Simulation summary

manganese(II) selenite(1 0 0) surface (Pnma), thickness t = 6.0 Å by PBEsol (remark: not the ground state) -> magnetic moment per atom 1.0 μB/atom